BaSiN2 [I-42d, no. 122], (110) plane strained biaxially by +1.6% / r2SCAN meta-GGA / total energy per atom referenced to zero strain: 3.549 meV atom⁻¹ / average in-plane stress (tensile positive): 2.425 GPa
In3AlP2As2 [Amm2], +1.5% uniaxial strain along [001], other dimensions held / r²SCAN+D3(BJ) / total energy per atom referenced to zero strain: 1.755 meV atom⁻¹ / stress along the uniaxial loading direction (positive for tension): 1.475 GPa
YAl3O6 [R3], +2.25% uniaxial strain along [0001], other dimensions held / r2SCAN meta-GGA / total energy per atom referenced to zero strain: 4.912 meV atom⁻¹ / stress along the uniaxial loading direction (positive for tension): 7.146 GPa
cesium potassium lithium phosphide Cs3KLi2P2 [Pm, no. 6], under +1.12% shear between [001] and [010] / BEEF-vdW / total energy per atom referenced to zero strain: 0.089 meV atom⁻¹ / shearing stress: 0.071 GPa